First-principles data

At the DFT-HSE06 level, MgCdSe2 (Amm2) shows a B0 of 26 GPa.

According to PET-OMat-S (machine-learned potential), BaCu4P2 (R-3m) has a B0 of 86 GPa.